First-principles data

We ran ωB97M-V/SMD//B3LYP-D4 on the first transition state in the aqueous cleavage of the Si-N bond of SiH-NH at a corner of the cage Si4(NH)6, whose other corners bear H (a cluster model of silicon nitride) by OH⁻ (3 further explicit waters, etchant at 1 mol/L, associative path; at this point: Si-O forms) and found that its Si(central)–N(leaving) Wiberg index is 0.70, its partial charge on the central Si from IAO population analysis is 1.43 e, its IAO charge on the leaving N is -1.20 e and its Si-O WBO (bond being formed) is 0.18. When the third transition state for Si–N bond cleavage by aqueous HF₂⁻ in the silicon nitride cluster model SiH(OH)₂-NHSiH₃ (3 further explicit waters, etchant at 1 mol/L, associative path; at this point: Si-N breaks) is calculated with ωB97M-V/SMD//B3LYP-D4, the Si(central)–N(leaving) Wiberg index is 0.08, the partial charge on the central Si from IAO population analysis is 1.73 e and the IAO charge on the leaving N is -1.01 e. When the second transition state in the aqueous cleavage of the Si-N bond of SiCl(OH)2-NHSiH3 (a cluster model of nitride with leftover Cl) by HF with H3O⁺ (3 further explicit waters, etchant at 1 mol/L, its parts already together, associative path; at this point: Si-N breaks) is calculated with ωB97M-V/SMD//B3LYP-D4, the Si(central)–N(leaving) Wiberg index is 0.20, the partial charge on the central Si from IAO population analysis is 1.78 e and the IAO charge on the leaving N is -0.99 e. We ran ωB97M-V/SMD//B3LYP-D4 on the second transition state in the aqueous cleavage of the Si-N bond of Si(NH2)2(OH)-NHSiH3 (a cluster model of silicon nitride) by HF2⁻ (3 further explicit waters, etchant at 1 mol/L, associative path; at this point: H transfer) and found that its Si(central)–N(leaving) Wiberg index is 0.50, its partial charge on the central Si from IAO population analysis is 1.82 e and its IAO charge on the leaving N is -1.04 e. We ran ωB97M-V/SMD//B3LYP-D4 on the first transition state in the aqueous cleavage of the Si-N bond of Si(OH)3-NH2 (a cluster model of silicon nitride) by acid hydrolysis with H3O⁺ (6 further explicit waters, etchant at 1 mol/L, associative path; at this point: Si-O forms) and found that its Si(central)–N(leaving) Wiberg index is 0.54, its partial charge on the central Si from IAO population analysis is 1.92 e, its IAO charge on the leaving N is -0.78 e and its Si-O WBO (bond being formed) is 0.09. We ran ωB97M-V/SMD//B3LYP-D4 on the fifth transition state in the aqueous cleavage of the Si-N bond of Si(NH2)2F-NHSiH3 (a cluster model of silicon nitride) by water (6 further explicit waters, in pure water, associative path; at this point: H transfer) and found that its Si(central)–N(leaving) Wiberg index is 0.43, its partial charge on the central Si from IAO population analysis is 1.81 e and its IAO charge on the leaving N is -0.94 e. When the second transition state in the aqueous cleavage of the Si-N bond of SiF3-NHSiH3 (a cluster model of silicon nitride) by F⁻ (1 further explicit water, etchant at 1 mol/L, associative path; at this point: Si-O forms and H transfer) is calculated with ωB97M-V/SMD//B3LYP-D4, the Si(central)–N(leaving) Wiberg index is 0.49, the partial charge on the central Si from IAO population analysis is 1.97 e, the IAO charge on the leaving N is -1.11 e and the Si-O WBO (bond being formed) is 0.37. We ran ωB97M-V/SMD//B3LYP-D4 on the fourth transition state in the aqueous cleavage of the Si-N bond of Si(NH2)3-NHSiH3 (a cluster model of silicon nitride) by water (3 further explicit waters, in pure water, associative path; at this point: Si-N breaks) and found that its Si(central)–N(leaving) Wiberg index is 0.17, its partial charge on the central Si from IAO population analysis is 1.74 e and its IAO charge on the leaving N is -0.98 e. When the fifth intermediate in the aqueous cleavage of the Si-N bond of Si(NH2)2F-NH2 (a cluster model of silicon nitride) by H3PO4 (3 further explicit waters, etchant at 1 mol/L, associative path; at this point: adduct) is calculated with ωB97M-V/SMD//B3LYP-D4, the Si(central)–N(leaving) Wiberg index is 0.46, the partial charge on the central Si from IAO population analysis is 1.83 e and the IAO charge on the leaving N is -0.76 e. When the fifth transition state in the aqueous cleavage of the Si-N bond of Si(NH2)3-NHSiH3 (a cluster model of silicon nitride) by water (helped by H2SO4) (3 further explicit waters, etchant at 1 mol/L, its parts already together, associative path; at this point: H transfer) is calculated with ωB97M-V/SMD//B3LYP-D4, the Si(central)–N(leaving) Wiberg index is 0.68, the partial charge on the central Si from IAO population analysis is 1.73 e and the IAO charge on the leaving N is -1.19 e. When the third intermediate in the aqueous cleavage of the Si-N bond of Si(NH2)3-N(CH3)SiH3 (a cluster model of SiCN) by H3PO4 (3 further explicit waters, etchant at 1 mol/L, associative path; at this point: adduct) is calculated with ωB97M-V/SMD//B3LYP-D4, the Si(central)–N(leaving) Wiberg index is 0.43, the partial charge on the central Si from IAO population analysis is 1.72 e, the IAO charge on the leaving N is -0.78 e and the bond order (Wiberg) of the new Si–O linkage is 0.62. When the second intermediate in the aqueous cleavage of the Si-N bond of Si(NH2)2F-NH2 (a cluster model of silicon nitride) by acid hydrolysis with H3O⁺ (3 further explicit waters, etchant at 1 mol/L, associative path; at this point: adduct) is calculated with ωB97M-V/SMD//B3LYP-D4, the Si(central)–N(leaving) Wiberg index is 0.45, the partial charge on the central Si from IAO population analysis is 1.82 e, the IAO charge on the leaving N is -0.77 e and the bond order (Wiberg) of the new Si–O linkage is 0.45.